Simulation summary

At the r2SCAN on PBEsol geometries level, random substitution of silicon by titanium in orthorhombic TiSi<sub>2</sub> (titanium disilicide) [Fddd, #70] (4% of Si sites, equivalent to 2.9 per 100 total lattice sites) shows a DOS at E<sub>F</sub> of 0.42 states/(eV atom).
According to PBEsol, amorphous Al<sub>3</sub>Sc (a-Al<sub>3</sub>Sc) (quenched from the melt) (remark: a learned potential made the glass) has a DOS at E<sub>F</sub> of 0.55 states/(eV atom) and an energy above the Pm-3m crystal of 0.245 eV/atom.
According to PBEsol, randomly distributed O interstitials in cubic Rh (rhodium) [Fm-3m, #225] (2.9 defects per 100 lattice sites) has a DOS at E<sub>F</sub> of 1.3 states/(eV atom).
At the LDA on PBEsol geometries level, randomly placed interstitial C atoms in NiSi [Pnma] (6.2 per 100 lattice sites, begun on the site that a learned potential chose) (remark: the interstitials may not be on their most stable site; many defects may have changed form on relaxing; a cell changed shape, which a film might not allow) shows a DOS at E<sub>F</sub> of 0.33 states/(eV atom).
According to PBEsol, randomly placed interstitial O atoms in Cu [Fm-3m] (12.0 per 100 lattice sites) has a DOS at E<sub>F</sub> of 0.29 states/(eV atom).
At the r2SCAN on PBEsol geometries level, random substitution of nitrogen by carbon in cubic ZrN (zirconium nitride) [Fm-3m, #225] (12% of N sites, equivalent to 5.8 per 100 total lattice sites) shows a DOS at E<sub>F</sub> of 0.33 states/(eV atom).
According to RPBE on rescaled r2SCAN geometries, a freestanding [2-1-10]-oriented nanowire, 1.54 nm in diameter, of hexagonal WC (tungsten carbide) [P-6m2, #187] (52 atoms per unit cell, composition W<sub>26</sub>C<sub>26</sub>) (remark: functionals differ widely on its moments; its moments gain little, and may vanish with more k-points) has a DOS at E<sub>F</sub> of 0.353 states/(eV atom).
According to LDA on PBEsol geometries, disorder due to antisite defects in tetragonal MoSi<sub>2</sub> (molybdenum disilicide) [I4/mmm, #139] (LRO parameter 0.76, ordered = 1, random = 0) (remark: run without spin, though such a defect may be magnetic) has a DOS at E<sub>F</sub> of 0.30 states/(eV atom) and an energy per atom relative to the perfect crystal of 0.293 eV/atom.
According to RPBE on rescaled r2SCAN geometries, a free-standing 0.46 nm diameter [0001] nanowire of Os [P63/mmc] (5 atoms per repeat) (remark: the relaxation wasn't fully converged; functionals differ widely on its moments) has a DOS at E<sub>F</sub> of 0.893 states/(eV atom).
According to PBEsol on rescaled r2SCAN geometries, a free-standing 0.49 nm diameter [110] nanowire of RhAl [Pm-3m] (6 atoms per repeat, as Al3Rh3) has a Fermi-level density of states D(E<sub>F</sub>) after broadening (E<sub>F</sub> lying in the energy gap) of 0.0512 states/(eV atom).
According to r²SCAN, a freestanding 3.07-nm-thick (111)-oriented thin film of cubic CoSi<sub>2</sub> (cobalt disilicide) [Fm-3m, #225] (slab of 30 atomic layers cleaved to leave Si 0.77 Å above the underlying Co plane on each face, upper face carrying an ordered array of 8.2 O adatoms per nm²) has a density of states at the Fermi energy per conductor atom of 0.376 states/(eV atom).
According to LDA on PBEsol geometries, randomly placed Al atoms on Ca sites in Al2Ca [Fd-3m] (5.9 per 100 lattice sites, or 18% of the Ca sites) has a DOS at E<sub>F</sub> of 0.46 states/(eV atom).
According to PBEsol on rescaled r2SCAN geometries, a freestanding 0.5-nm-thick (100)-oriented thin film of cubic Nb (niobium) [Im-3m, #229] (3 ML thick) has a DOS at E<sub>F</sub> of 0.957 states/(eV atom).
At the PBEsol + non-self-consistent spin-orbit coupling on rescaled r2SCAN geometries level, a freestanding 0.7-nm-thick (110)-oriented thin film of cubic Ta (tantalum) [Im-3m, #229] (3 ML thick) shows a DOS at E<sub>F</sub> of 1.27 states/(eV atom).
At the r2SCAN on PBEsol geometries level, randomly distributed O interstitials in cubic CoAl (cobalt aluminide) [Pm-3m, #221] (2.8 defects per 100 lattice sites) (remark: the interstitials may not be on their most stable site) shows a DOS at E<sub>F</sub> of 0.35 states/(eV atom).
According to r²SCAN, a freestanding [111]-oriented nanowire, 1.64 nm in diameter, of cubic Mo (molybdenum) [Im-3m, #229] (periodic cell containing 37 atoms) has a DOS at E<sub>F</sub> of 0.785 states/(eV atom).
According to r2SCAN on rescaled PBEsol geometries, a free-standing 1.27 nm diameter [2-1-10] nanowire of Co [P63/mmc] (30 atoms per repeat) has a DOS at E<sub>F</sub> of 0.796 states/(eV atom).
According to PBEsol, random substitution of iridium by silicon in cubic Ir (iridium) [Fm-3m, #225] (12.0 defects per 100 lattice sites) has a DOS at E<sub>F</sub> of 0.83 states/(eV atom).
At the r2SCAN on rescaled PBEsol geometries level, a freestanding 0.42-nm-thick (110)-oriented thin film of cubic Pt (platinum) [Fm-3m, #225] (3 ML thick) shows a DOS at E<sub>F</sub> of 1.18 states/(eV atom).
At the r2SCAN on PBEsol geometries level, randomly placed Si atoms on Ta sites in TaN [Fm-3m] (5.8 per 100 lattice sites, or 12% of the Ta sites) (remark: the perfect host distorts too; many defects may have changed form on relaxing) shows a DOS at E<sub>F</sub> of 0.27 states/(eV atom).
According to RPBE on rescaled r2SCAN geometries, a freestanding 1.27-nm-thick (111)-oriented thin film of cubic CoSi (cobalt monosilicide) [P2<sub>1</sub>3, #198] (20-atomic-layer slab, asymmetrically terminated, top ending in Co and truncated 0.71 Å above the next Si layer) (remark: functionals differ widely on its moments) has a DOS at E<sub>F</sub> of 0.432 states/(eV atom).
According to PBEsol, randomly distributed O interstitials in tetragonal CuAl<sub>2</sub> (copper dialuminide) [I4/mcm, #140] (6.2 defects per 100 lattice sites) has a DOS at E<sub>F</sub> of 0.29 states/(eV atom).
According to PBEsol on rescaled r2SCAN geometries, a free-standing 1.11 nm thick (0001) film of MoP [P-6m2] (7 atomic layers, both faces P-terminated) has a DOS at E<sub>F</sub> of 0.348 states/(eV atom).
At the PBEsol on rescaled r2SCAN geometries level, a freestanding [010]-oriented nanowire, 0.47 nm in diameter, of orthorhombic IrSi (iridium monosilicide) [Pnma, #62] (4 atoms per unit cell, composition Ir<sub>2</sub>Si<sub>2</sub>) shows a DOS at E<sub>F</sub> of 0.499 states/(eV atom).
According to r²SCAN, a freestanding 1.05-nm-thick (110)-oriented thin film of cubic RuAl (ruthenium aluminide) [Pm-3m, #221] (5 ML thick) (remark: magnetic here, unlike the bulk, perhaps spuriously; functionals differ widely on its moments) has a DOS at E<sub>F</sub> of 0.872 states/(eV atom).
At the PBEsol level, randomly distributed O interstitials in cubic NiAl (nickel monoaluminide) [Pm-3m, #221] (2.8 defects per 100 lattice sites) (remark: not fully relaxed) shows a DOS at E<sub>F</sub> of 0.39 states/(eV atom).
At the PBEsol level, random substitution of nitrogen by oxygen in cubic TiN (titanium nitride) [Fm-3m, #225] (6% of N sites, equivalent to 2.9 per 100 total lattice sites) shows a DOS at E<sub>F</sub> of 0.39 states/(eV atom).
At the RPBE on rescaled r2SCAN geometries level, a freestanding 1.77-nm-thick (001)-oriented thin film of tetragonal NbAs (niobium arsenide) [I4<sub>1</sub>md, #109] (non-symmetric slab, 12 layers of atoms, niobium-terminated upper face decorated with ordered nitrogen adatoms at an areal density of 8.3 nm⁻²) shows a density of states at the Fermi energy per conductor atom of 0.391 states/(eV atom).
According to RPBE on rescaled r2SCAN geometries, a free-standing 0.43 nm thick (100) film of Mo3Al [Pm-3n] (3 atomic layers, both faces Al/Mo-terminated) (remark: functionals differ widely on its moments) has a DOS at E<sub>F</sub> of 1.30 states/(eV atom).
According to PBEsol, randomly placed Si atoms on Al sites in Al [Fm-3m] (2.9 per 100 lattice sites) has a DOS at E<sub>F</sub> of 0.39 states/(eV atom).
At the r²SCAN level, a freestanding 1.49-nm-thick (0001)-oriented thin film of hexagonal Ru (ruthenium) [P6<sub>3</sub>/mmc, #194] (7 ML thick) shows a DOS at E<sub>F</sub> of 0.990 states/(eV atom).
At the r2SCAN on PBEsol geometries level, randomly placed W atoms on Ta sites in TaC [Fm-3m] (12.0 per 100 lattice sites, or 24% of the Ta sites) shows a DOS at E<sub>F</sub> of 0.30 states/(eV atom).